Simulation summary

| Compound | System | Functional | Remark | Result |
|---|---|---|---|---|
| gas-phase reaction BiH → Bi + H | - | a collision-limit estimate on PBE0-D3(BJ) | not checked against measurements; spin-orbit coupling is treated only roughly | common logarithm of an upper bound on the high-pressure-limit rate constant in s⁻¹ at 200 °C -7.6; common logarithm of an upper bound on the high-pressure-limit rate constant in s⁻¹ at 300 °C -3.6; common logarithm of an upper bound on the high-pressure-limit rate constant in s⁻¹ at 400 °C -0.8 |
| reaction Ru(acac)2(CO)2* → Ru(CH3C(O)CHC(CH2)O)(acac)(CO)2* + H* on Ru(0001) precovered with 13.2 Al per nm² | 1.59 nm² cell, acac: acetylacetonate | RPBE//rev-vdW-DF2 | the surface itself rearranges; the search may have missed a lower arrangement of the layer; it binds differently on the clean surface | ΔΔE_TS (covered − clean, each vs. gas phase) 0.77 eV |